Simulation summary

Crystal; Case; Method; Remark; BE(Ru 3d5/2) relative to the Fermi edge with single-line experimental calibration [eV]; ΔEB(Ru 3d5/2) relative to the substrate line [eV]
bare Ru(0001); "surface Ru atom (bonded to 9 Ru, and to Si of the adsorbate; level with the adsorbate-free surface's top heavy atom) beside the adsorbed product of the step SiCl4 → SiCl3* + Cl*, coverage 0.99 per nm²"; RPBE ΔSCF on r2SCAN+rVV10 geometries; "its lab check passed, but had no case like this; the product may have lower forms"; 279.69; -0.30